Calculated properties

Q: What does r²SCAN+rVV10 give for K2SeHBr [P21/m, no. 11]?
A: The modulus of elasticity in shear is 8 GPa and the E-modulus is 20 GPa.

Q: What does r²SCAN+rVV10 give for the helium interstitial (He_{i}) in Cu3SbTe4 [I-42m, no. 121]?
A: The E_bind (single He interstitial) is -0.61 eV, the effective volume of one added helium atom is 4.0 Å³ and the change in total cell magnetisation on addition of one helium atom is 0.00 Bohr magnetons.